Simulation summary

* SrZnOTe (space group Cmc21), (100) surface, 8.5 Å film: GGA-PBEsol specific surface energy 0.45 J m-2
* InBiO2 (space group R-3m), (10-10) surface, 8.7 Å film: r²SCAN+D3(BJ)-ATM specific surface energy 0.98 J m-2
* cubic MgScIrNi (110) surface (space group F-43m), 11.0 Å thick: r²SCAN specific surface energy 1.70 J m-2
* VRu2Ga (space group Fm-3m), (110) surface, 6.3 Å film: r²SCAN+SOC specific surface energy 2.62 J m-2
* Y7Pt2Se2 (space group Imm2), (010) surface, 7.5 Å film: GGA-PBEsol specific surface energy 1.54 J m-2
* orthorhombic LaLu2AlO6 (010) surface (space group Pmn2_1), 11.1 Å thick: GGA-PBEsol specific surface energy 0.81 J m-2
* Y4IrAg3 (space group P4/mmm), (110) surface, 9.9 Å film: r²SCAN specific surface energy 1.05 J m-2
* tetragonal TiMoVO6 (100) surface (space group P4_2nm), 9.4 Å thick: MACE-MPA-0 (machine-learned potential) specific surface energy 0.71 J m-2
* hexagonal Ti4SiC2As (11-20) surface (space group P-6m2), 4.6 Å thick: GGA-PBEsol specific surface energy 2.47 J m-2
* orthorhombic Ti3Ge (110) surface (space group Cmcm), 10.0 Å thick: WC (remark: doubtful: it includes the strain energy of another functional's geometry) specific surface energy 2.20 J m-2
* orthorhombic CuAl5 (110) surface (space group Pmmm), 6.7 Å thick: GGA-PBEsol specific surface energy 0.94 J m-2
* orthorhombic Zr2Co2Al (010) surface (space group Immm), 13.0 Å thick: HSE (remark: doubtful: it includes the strain energy of another functional's geometry) specific surface energy 2.17 J m-2